RPA@r²SCAN gives tetragonal B₂CrW (I4₁md) an energy of mixing from CrB and WB in the I41/amd structure of 9.066 meV/atom.